DFT results

Formula & Symmetry & Case & Method & Remark & Result \\
\hline
amorphous GaZnO_x (Ga/Zn = 1/2) & - & O atom (bonded to 1 Ga and 3 Zn; 3.49 Å from the defect) at interstitial H (charge -1; as a hydroxyl; nearest metals Zn at 2.3 Å, Zn at 2.4 Å, Ga at 2.6 Å, Ga at 2.6 Å and Ga at 2.9 Å) & r²SCAN & such values missed their lab check; a learned potential made the glass; metals trap two of the electrons, and in HSE06 such forms are almost never as stable as charge +1; the sign means little, as η is near 1 & ¹⁷O quadrupolar coupling constant C_Q -2.89 MHz; asymmetry parameter of the nuclear quadrupole interaction 0.96 \\
a-InGaZnO$_{4}$ (cooling rate 3 K/ps) & - & O atom (bonded to 3 In and 1 Zn; 3.29 Å from the defect) at an O vacancy holding two H (charge +2; as one H on metal and a hydroxyl; the missing O was bonded to 3 Ga; nearest metals Ga at 1.6 Å, Ga at 2.1 Å, Ga at 2.7 Å, Ga at 2.9 Å and In at 3.4 Å) & r²SCAN & such values missed their lab check; a learned potential made the glass; includes a lasting rearrangement of the glass & ¹⁷O quadrupolar coupling constant C_Q -1.85 MHz; asymmetry parameter of the nuclear quadrupole interaction 0.83 \\
CH$_{2}$CH(ads) → C$_{2}$H$_{2}$(ads) + H(ads) on the Cu(111) surface & - & - & RPBE//rev-vdW-DF2 & - & E$_{TS}$ − E$_{IS}$, with the adsorbed reactant as initial state 0.97 eV \\
otherwise H-passivated 4H-SiC(0001) & - & reaction CH3* → CH2* + H* (decomposition of an adsorbed fragment; the group's H moves to a surface Si atom that is two bonds from its site) at two neighbouring top atoms (Si-CH3 and bare Si), surface cell area 0.98 nm² & r²SCAN+rVV10 & - & transition-state Bader charge of the reacting Si atom 2.55 e; transition-state Bader charge of the reacting C atom -0.85 e; transition-state Bader charge of the reacting H atom -0.37 e \\
Si & Fd$\bar{3}$m & Co on an interstitial site at the 90° Lomer dislocation, Burgers vector 1/2⟨110⟩, line along ⟨110⟩, glide plane (001), core structure: 5/7 ring, one defect per 15.4 Å of line & r²SCAN & this method missed its lab check; the crystal between the cell's cores is strongly sheared & binding energy to the dislocation in charge state +1 (positive = attractive) 0.30 eV; binding energy to the dislocation in charge state 0 (positive = attractive) 0.58 eV \\
CH$_{3}$CH$_{2}$CH$_{2}$CH$_{2}$_ad → CH$_{3}$CH$_{2}$CH$_{2}$CH_ad + H_ad on TiSi$_{2}$(021) (C49 phase, Si termination, axes b > c > a) & - & - & harmonic transition-state theory on rev-vdW-DF2 & this method missed its lab check on barriers & log10 of the rate constant of the forward reaction in s⁻¹ at 200 °C 4.7; log10 of the rate constant of the forward reaction in s⁻¹ at 300 °C 6.2; log10 of the rate constant of the forward reaction in s⁻¹ at 400 °C 7.3; log10 of the reverse reaction rate per site in s⁻¹ at unit coverages and 300 °C 9.1 \\
gaseous C12H28GeN2S3 (SMILES CN(C)CC(C)(C)[S][Ge]1([S-])[S]C(C)(C)C[N+]1(C)C) & - & from the crystal with space group P21/c, 4 formula units per primitive cell & rev-vdW-DF2 & - & electric dipole moment 3.11 D; average Ge–S bond length 2.219 Å; average Ge–N bond length 2.306 Å \\
oxygen interstitial close to the amorphous SiO$_{2}$/amorphous InGaZnO$_{4}$ interface & - & amorphous InGaZnO$_{4}$ side of interface no. 2, distance 6.2 Å, bonding environment (1 In, 1 O, 1 Zn) for q = +2 and (2 Ga, 1 In, 1 Zn) for q = -2 & r²SCAN & one site in one model; the glass itself may hold the carrier; includes a wider rearrangement of the stack; the defect moves or rebonds away from this site; not converged with the cell's size; its depth differs with its charge; the same calculation in HSE06 missed its lab check & Fermi level above the amorphous InGaZnO$_{4}$ VBM at which charge states 0 and -2 have equal formation energy 0.99 eV \\
NbSi$_{2}$ & P6$_{2}$22 & free-standing [2$\bar{1}$$\bar{1}$0] nanowire (d = 0.84 nm), 18 atoms per unit cell, composition Nb$_{6}$Si$_{12}$, T = 300 K, transport along the wire axis & r²SCAN & not checked against measurements; partly reconstructed from the ideal cut & ballistic conductance 3.60 G₀; ballistic electrical conductance divided by cross-section area 0.508 ×10¹⁵ S/m²; (G$_{bal}$/A)/(G$_{bal}$/A)_bulk 1.42; electrical conductivity normalized to the bulk value for the same constant relaxation time 1.61 \\
amorphous In-Ga oxide (In:Ga = 2:1) & - & In atom (bonded to 6 O at 2.08 to 2.35 Å) (the higher in coupling of 2 such), defect-free, quenched sample 2 & r²SCAN & such values missed their lab check, which had only other elements; a learned potential made the glass & ¹¹⁵In quadrupole coupling C_Q (eQV_zz/h) 197 MHz; asymmetry parameter of the nuclear quadrupole interaction 0.34 \\
a-InGaZnO (In:Ga:Zn = 1:2:1) & - & O atom (bonded to 2 Ga and 1 Zn; 3.94 Å from the defect) at an O vacancy holding one H (charge +1; as H on metal; the missing O was bonded to 1 In, 1 Ga and 1 Zn; nearest metals Ga at 1.7 Å, Zn at 1.9 Å, In at 2.9 Å, Zn at 3.5 Å and Ga at 3.5 Å) & LAK on r²SCAN geometries & such values missed their lab check; a learned potential made the glass; includes a lasting rearrangement of the glass & ¹⁷O quadrupolar coupling constant C_Q 4.08 MHz \\
surface reaction SiI$_{2}$* → SiI* + I* on the Si-terminated MnP-type RhSi(011) surface (axes b < a < c) & - & - & r²SCAN+rVV10//rev-vdW-DF2 & not checked against measurements & reaction energy E$_{rxn}$, non-interacting separate adsorbates 0.05 eV \\
SrIr$_{2}$B$_{2}$ & Fddd & crystal structure from r²SCAN, cell edges a, b, c in order of increasing length & r²SCAN + spin-orbit coupling & - & average Fermi velocity 4.35 ×10⁵ m/s \\
the reaction Zn(C2H5)* + RuF5* → Zn(C2H5)F* + RuF4* on Ru(0001) & - & - & rev-vdW-DF2 & this method puts whole depositions too far uphill & reaction energy E$_{rxn}$, non-interacting separate adsorbates -0.30 eV \\
Σ19 (331)[1-10] symmetric tilt grain boundary in rock-salt HfN & - & - & PBEsol + spin-orbit coupling + Landauer transport & the same calculation in r2SCAN missed its lab check on pure metals' clean boundaries & Sharvin-corrected specific resistance 1.23 fΩ m²; average reflection probability R 58.4 %; Landauer–Büttiker conductance per unit area 0.4730 ×10¹⁵ S/m² \\
gaseous WF4(OH)⁻ & - & triplet, anion of: tetrafluoro(hydroxo)tungsten & ωB97X-D3(BJ) & a ground state's spin is unsure & zero point energy (ZPE) 0.586 eV; ω$_{min}$ (harmonic) 98 cm⁻¹; max. harmonic vib. freq. 3758 cm⁻¹ \\